Simulation summary

When an ordered monolayer of the phosphonic acid C11H25O3P (R-PO(OH)2 → RPO3H* + ½ H2, R = undecyl) on bare Cu(111) (4.55 molecules per nm², 1 per cell) is calculated with optB88-vdW on rev-vdW-DF2 geometries (remark: not checked against measurements; noisy by about 0.05 eV), the work function of the uncoated surface is 5.06 eV.